{"compound": "amorphous Si3N4 with 4.3 NH2 and 4.3 NH per nm²", "system": "reaction N-[C6H12BO2]* + MoO2Cl2 → N-MoOCl2(O[C6H12BO2])* at a full inhibitor layer of pinacolborane (bound by HBpin + H* → BC6H12O2* + H2; 1.7 per nm²), less one molecule per cell,, 1.16 nm² cell, gas at 10 Pa", "method": "transition-state theory on r2SCAN+rVV10", "remark": "not checked against measurements; its edge-sharing tetrahedra may be unusually reactive; one patch of a glass that a learned potential made; the product can fall back, so it assumes a further step that takes 1 s; the slab has a lower form; with estimated vibrations", "log10 of the net turnover frequency in s⁻¹ at 250 °C, neglecting competing reactions": -8.3, "log10 of the net turnover frequency in s⁻¹ at 400 °C, neglecting competing reactions": -5.7, "log10 of the net turnover frequency in s⁻¹ at 550 °C, neglecting competing reactions": -6.2}
{"compound": "bare W(110)", "system": "reaction HfCl4 → HfCl3* + Cl* at a full inhibitor layer of 1,2-ethanedithiol (bound by ethanedithiol → C2H4* + 2 S* + H2; 2.0 per nm²), 1.48 nm² cell, gas at 10 Pa", "method": "transition-state theory on r2SCAN+rVV10", "remark": "not checked against measurements; an unconfirmed saddle; the inhibitors move aside, over an unknown barrier; the product can fall back, so it assumes a further step that takes 1 s; with estimated vibrations", "log10 of the net turnover frequency in s⁻¹ at 150 °C, neglecting competing reactions": -1.1, "log10 of the net turnover frequency in s⁻¹ at 250 °C, neglecting competing reactions": -3.6, "log10 of the net turnover frequency in s⁻¹ at 350 °C, neglecting competing reactions": -5.2}
{"compound": "a-HfO₂ with a surface OH coverage of 6.7 per nm²", "system": "reaction O-[C4H12NSi]* + HfCpCl3 → O-Hf(C5H5)Cl2* + [C4H12NSi]Cl (HfCpCl3 = trichloro(cyclopentadienyl)hafnium) at a full inhibitor layer of bis(dimethylamino)dimethylsilane (bound by SiMe2(NMe2)2 + H* → SiC4H12N* + C2H7N; 1.7 per nm²), less one molecule per cell,, A = 1.19 nm², P = 10 Pa", "method": "transition-state theory on HSE06-D3(BJ)//r2SCAN+rVV10", "remark": "not checked against measurements; one patch of a glass that a learned potential made; with estimated vibrations", "log10 of the net turnover frequency in s⁻¹ at 150 °C, neglecting competing reactions": -18.7, "log10 of the net turnover frequency in s⁻¹ at 250 °C, neglecting competing reactions": -13.4, "log10 of the net turnover frequency in s⁻¹ at 350 °C, neglecting competing reactions": -11.6}
{"compound": "methylated amorphous SiO2 (a model of SiOCH), with 2.8 Si-CH3 and 1.4 OH per nm², carrying the product of C-H* + RuO4 → C-(RuO4·H)*", "system": "reaction RuO2(OH)(μ-O)* + H2 → RuHO2(μ-O)* + H2O, A = 1.45 nm², P = 10 Pa", "method": "transition-state theory on optB88-vdW//r2SCAN+rVV10", "remark": "not checked against measurements; one patch of a glass that a learned potential made; the slab may have a lower form; with estimated vibrations", "log10 of the net turnover frequency in s⁻¹ at 150 °C, neglecting competing reactions": -13.7, "log10 of the net turnover frequency in s⁻¹ at 250 °C, neglecting competing reactions": -10.6, "log10 of the net turnover frequency in s⁻¹ at 350 °C, neglecting competing reactions": -8.5, "log10 of the net turnover frequency in s⁻¹ at 450 °C, neglecting competing reactions": -6.9}